DFT results

MACE-MPA-0 (machine-learned potential) predicts that MnFe3Co10 (space group #6) has an energy of mixing from Mn2Co5 and Fe2Co5 in the R-3m structure of 0.493 meV/atom.